With r²SCAN, we obtain for a Zn atom (neighbours O at 1.91, 2.01, 2.10 and 2.11 Å; nearest metal Ga at 3.14 Å) in non-crystalline Ga-Zn oxide of metal composition Ga:Zn = 1:1 (defect-free, quenched sample 6) (remark: not checked against measurements; a learned potential made the glass) a Zn 1s binding energy shift in the initial-state approximation, relative to the Zn mean in the pristine film of 0.25 eV.
Calculations on Ca on Al's site in GaAl3P4 (P-43m) (an ordered alloy) with DD-RSH-CAM (remark: not converged with the cell's size; a lower state may be missing; this method missed its lab check on levels) yield a spectral width of the emission at T = 300 K (e⁻ capture, initial q = 0) of 0.30 eV.
With r²SCAN, we obtain for an In atom (bonded to 5 O; to 6 O without the defect; 2.50 Å from the defect) at an O vacancy (charge 0; the missing O was bonded to 3 In; nearest metals In at 1.9 Å, In at 1.9 Å, In at 2.5 Å, In at 3.0 Å and Ga at 3.4 Å) in amorphous oxide with a metal composition of In:Ga:Zn = 3:2:1 (remark: such values missed their lab check, which had only other elements; a learned potential made the glass) a ¹¹⁵In NQCC (C_Q) of 190 MHz and an electric field gradient asymmetry parameter of 0.55.
With ωB97M-V/SMD//B3LYP-D4, we obtain for the second intermediate in the aqueous cleavage of the Si-O bond of Si(OH)F2-OSiH3 (a cluster model of SiO2) by H3PO4 (1 further explicit water, etchant at 1 mol/L, associative path; at this point: adduct) a Si-O WBO (bond to leaving group) of 0.38, an IAO-derived charge of the silicon center of 2.00 e and an IAO charge on the leaving O of -0.83 e.
With harmonic transition-state theory on rev-vdW-DF2, we obtain for the step TiCl$_4$* + SiI$_3$* → TiCl$_3$* + SiClI$_3$* on the Si-terminated (021) facet of C49-TiSi$_2$ (axes a < c < b) (remark: this method missed its lab check on barriers; the surface itself rearranges; an adsorbate has partly split; close to its periodic image, so may depend on the cell's size; DFT didn't follow the whole path) a log10 of the forward rate constant in s⁻¹ at 200 °C, per site at unit coverages of 7.3, a log10 of the forward rate constant in s⁻¹ at 300 °C, per site at unit coverages of 8.1 and a log10 of the forward rate constant in s⁻¹ at 400 °C, per site at unit coverages of 8.8.
Calculations on nitrogen on the oxygen site in cubic Sc$_2$O$_3$ (Ia-3) (net spin 0 μB at charge +1 and 1 μB at charge 0) with HISS (remark: a lower electronic state was found; such values missed their lab check) yield a Franck–Condon relaxation energy in charge state +1 after a vertical transition from charge state 0 of 2.55 eV and a Franck–Condon relaxation energy in charge state 0 after a vertical transition from charge state +1 of 4.32 eV.
With HSE06-D3(BJ)//r²SCAN+rVV10, we obtain for the reaction O-H* + VCl4 → O-VCl3* + HCl (first ligand exchange) on α-phase Al$_2$O$_3$(0001) surface after hydroxylation, with an areal density of bridging OH of 15.3 nm⁻² (1.37 nm² cell) (remark: r2SCAN+rVV10 missed its lab check on barriers; other bonds change too) a forward reaction barrier from the adsorbed state of 1.33 eV, a transition state energy with respect to the isolated reactants of -0.74 eV and a reverse barrier from the adsorbed products of 0.87 eV.
With r²SCAN ΔSCF on r²SCAN+rVV10 geometries, we obtain for an O atom (bonded to H and C, and to Hf of the surface; donating an H bond to F) of intact adsorbed EtOH on F/a-HfO$_2$ at 6.7 F atoms nm⁻² (coverage 0.84 per nm²) (remark: not checked against measurements; one small patch, and a learned potential made the glass; the surface is metastable, as it has a lower form; a bond of the surface opens) an O 1s binding energy shift referenced to O bonded to H and C in gaseous ethanol of 0.48 eV, an initial-state part of the O 1s shift (relative to O bonded to H and C in gaseous EtOH) of 2.20 eV and a final-state (screening) part of the O 1s shift (relative to O bonded to H and C in gaseous EtOH) of -1.72 eV.
With r²SCAN, we obtain for a Si dangling bond (backed by three Si, a centre of the Pb family) near the interface of SiO2 on Si(001) (model 2) (1.2 Å into the Si from interface 2, total charge 0, reaction: Si-H + NH3 → Si-NH2 + H2) (remark: one path at one site in one model; the bonds that change differ from those named; the products have a lower arrangement; not checked against measurements) an energy of the final configuration relative to an isolated uncharged passivated centre and one NH$_3$ molecule in vacuum of 1.39 eV.
Calculations on WS$_2$ (P6$_3$/mmc) (2H polytype, in tension along [10-10], other stresses relaxed) with r²SCAN+rVV10 yield a gap between the layers (at 0% tensile strain) of 3.117 Å, a gap between the layers (at 1% tensile strain) of 3.117 Å, a gap between the layers (at 2.5% tensile strain) of 3.116 Å, a gap between the layers (at 5% tensile strain) of 3.110 Å, a gap between the layers (at 7.5% tensile strain) of 3.102 Å and a gap between the layers (at 10% tensile strain) of 3.095 Å.
Calculations on one impact of a neutral 50 eV Ar atom on bare Si(111), with adatoms and rest atoms (2×2) (incident along the normal, on a line that passes 1.28 Å from Si 1.3 Å below the top and 1.35 Å from Si 1.8 Å below the top, slab at 0 K, depths below the host's highest atom, negative above it) with r²SCAN molecular dynamics (remark: one trajectory, not a mean) yield a projectile kinetic energy at 23 fs of 28.39 eV, a projectile kinetic energy at 28.8 fs of 23.31 eV, a projectile kinetic energy at 58.7 fs of 4.83 eV, a projectile kinetic energy at 202 fs of 0.33 eV, a projectile kinetic energy at 328 fs of 0.08 eV and a projectile kinetic energy at 496 fs of 0.52 eV.
Calculations on sodium on the gallium site in zinc blende GaAs (net spin 1 μB at charge -1 and 0 μB at charge -2) with r²SCAN (remark: such energies were too low in their lab check) yield a vertical PL energy, conduction band electron captured by the defect at q = -1 of 0.41 eV and a vertical photoionisation energy for hole release from charge state -1 of 0.55 eV.
Calculations on the reaction 1/2 [Cu(iPr-amd)]2(g) + 1/2 AlCl3(g) → Cu(s) + 1/2 AlCl(g) + CH3CH(CH3)NC(CH3)NC(CH3)CH3(g) + HCl(g) (iPr-amd: N,N'-diisopropylacetamidinate) with optB88-vdW//rev-vdW-DF2 (remark: this method missed its lab check, putting depositions too far uphill) yield an electronic contribution to the reaction energy of 2.30 eV, a reaction free energy at 200 °C with each gas at 1 bar of 0.88 eV, a reaction free energy at 300 °C with each gas at 1 bar of 0.62 eV and a reaction free energy at 400 °C with each gas at 1 bar of 0.36 eV.
Calculations on the reaction CH3CH(CH3)OH* → CH3C(CH3)OH* + H* on Ru(0001) precovered with 1.9 (Cp) per nm² (1.59 nm² cell) with harmonic transition-state theory on r²SCAN+rVV10//rev-vdW-DF2 (remark: the same calculation in rev-vdW-DF2 missed its lab check on clean surfaces' barriers; any barrier to entering the layer is left out; may be too fast, as any rise to the separated fragments isn't counted) yield a log10 of the unblocked reaction probability per gas-surface encounter at 300 °C (no blocking by the layer) of -4.2.
Calculations on the band of the skeletal bend at N bonded to two C and two Ir (mixed with the skeletal bend at Ir bonded to 9 Ir and N; the 3rd highest in wavenumber of 3 such; one mode per cell) at the reacting site after the step Ti(NMe2)4 → Ti(NMe2)3* + NMe2* on clean Ir(111) (1.0 nm² cell) with GGA-PBEsol (remark: such values missed their lab check in r2SCAN+rVV10; the product may have lower forms) yield a band position (harmonic approximation) of 332 1/cm.
Calculations on H interstitial near the o-Hf$_{0.5}$Zr$_{0.5}$O$_2$(100)/a-Al$_2$O$_3$ interface (0.1 Å into the amorphous Al2O3 from interface 1, bonded to 1 O at charge +1, bonded to 2 Al at charge -1, Fermi level at the VBM of orthorhombic Hf0.5Zr0.5O2, against H2 molecules) with r²SCAN (remark: one site in one model; the H stays a proton, with its electrons on the stack's own atoms; not checked against measurements) yield an E$_f$ (q = 0) of 2.02 eV.